Computed values

Formula & Method & Remark & Result \\
\hline
pseudomorphic Au overlayer on Rh(110) & PBEsol & the same calculation in r2SCAN+rVV10 missed its lab check on wetting & ΔE per atom for adding monolayer 1 from unstrained bulk metal (< 0 for wetting) -0.59 eV; layer 2 addition energy per atom, relative to the equilibrium bulk metal -0.01 eV; layer 3 addition energy per atom, relative to the equilibrium bulk metal 0.03 eV; γ(1 ML/substrate) − γ(bare substrate), with μ$_{metal}$ = E$_{bulk}$ -0.93 J/m^2; mean adatom binding energy in the first ML, gas-phase atom reference (positive = bound) 4.32 eV; burial energy per atom of the first monolayer, below the substrate's top layer 1.11 eV \\
pseudomorphic Nb overlayer on Au(110) & rev-vdW-DF2 & the same calculation in r2SCAN+rVV10 missed its lab check on wetting & ΔE per atom for adding monolayer 1 from unstrained bulk metal (< 0 for wetting) 1.07 eV; layer 2 addition energy per atom, relative to the equilibrium bulk metal 0.10 eV; layer 3 addition energy per atom, relative to the equilibrium bulk metal -0.09 eV; γ(1 ML/substrate) − γ(bare substrate), with μ$_{metal}$ = E$_{bulk}$ 1.42 J/m^2; burial energy per atom of the first monolayer, below the substrate's top layer -1.15 eV \\
pseudomorphic Au overlayer on Ag(111) & r2SCAN+rVV10 & this method missed its lab check on wetting & ΔE per atom for adding monolayer 1 from unstrained bulk metal (< 0 for wetting) -0.15 eV; layer 2 addition energy per atom, relative to the equilibrium bulk metal 0.05 eV; layer 3 addition energy per atom, relative to the equilibrium bulk metal 0.05 eV; γ(1 ML/substrate) − γ(bare substrate), with μ$_{metal}$ = E$_{bulk}$ -0.35 J/m^2; mean adatom binding energy in the first ML, gas-phase atom reference (positive = bound) 3.97 eV; burial energy per atom of the first monolayer, below the substrate's top layer 0.05 eV \\
pseudomorphic Pt overlayer on Al(111) & r2SCAN+rVV10 & this method missed its lab check on wetting & ΔE per atom for adding monolayer 1 from unstrained bulk metal (< 0 for wetting) -0.82 eV; layer 2 addition energy per atom, relative to the equilibrium bulk metal 0.20 eV; layer 3 addition energy per atom, relative to the equilibrium bulk metal 0.18 eV; γ(1 ML/substrate) − γ(bare substrate), with μ$_{metal}$ = E$_{bulk}$ -1.90 J/m^2; mean adatom binding energy in the first ML, gas-phase atom reference (positive = bound) 6.93 eV; burial energy per atom of the first monolayer, below the substrate's top layer -0.59 eV \\